DFT results

MnCo in Pm-3m by SevenNet-0 (machine-learned potential) (remark: without LO-TO splitting) -> maximum zone-center phonon frequency (no LO-TO splitting) 250 cm^-1
Nb2Ta4Mo3 in P-3m1 by PET-OMAD-S (machine-learned potential) (remark: without LO-TO splitting) -> maximum zone-center phonon frequency (no LO-TO splitting) 220 cm^-1
iridium in R-3m by PET-OMat-S (machine-learned potential) (remark: without LO-TO splitting) -> maximum zone-center phonon frequency (no LO-TO splitting) 174 cm^-1
TaMoCuPt in Pmmm by MACE-MPA-0 (machine-learned potential) (remark: without LO-TO splitting) -> maximum zone-center phonon frequency (no LO-TO splitting) 206 cm^-1
Ge3Sn2S3Se2 in R3m, at 2 GPa by PBEsol (remark: without LO-TO splitting) -> maximum zone-center phonon frequency (no LO-TO splitting) 249 cm^-1
CaMg5As4 in P-3m1, -4.5% biaxial strain in the (10-10) plane by HSE12 (remark: without LO-TO splitting) -> maximum zone-center phonon frequency (no LO-TO splitting) 314 cm^-1
Na$_2$SrSnI$_6$ in R3 by r2SCAN (remark: without LO-TO splitting) -> maximum zone-center phonon frequency (no LO-TO splitting) 144 cm^-1
HfTaTi$_2$N$_4$ in Pmmm by PET-MAD-S 1.6 (machine-learned potential) (remark: without LO-TO splitting) -> maximum zone-center phonon frequency (no LO-TO splitting) 595 cm^-1